Computed values

* Zr4PtGa (I422): r2SCAN+SOC density of states within about 0.2 eV of the Fermi level 0.909 states/eV per atom